With r2SCAN meta-GGA, we obtain for Si substituted at the W position in non-crystalline Ru46W28N26 (site average) (remark: not checked against measurements; a learned potential made the glass; other atoms move most in some hops; some hops end in hardly any well; only 2 sites gave a value; sites were chosen for an easy hop of the host's atom) a barrier to hop into a neighbouring W vacancy of 0.63 eV.

Calculations on V substituted at the W position in non-crystalline W4N (site average) with r2SCAN meta-GGA (remark: not checked against measurements; a learned potential made the glass; sites were chosen for an easy hop of the host's atom) yield a barrier to hop into a neighbouring W vacancy of 0.64 eV.

With r2SCAN meta-GGA, we obtain for Mg on W's site in amorphous W50Si20N30 (mean over sites) (remark: not checked against measurements; a learned potential made the glass; other atoms move most in some hops; some hops end in hardly any well; sites were chosen for an easy hop of the host's atom) a barrier to hop into a neighbouring W vacancy of 0.41 eV.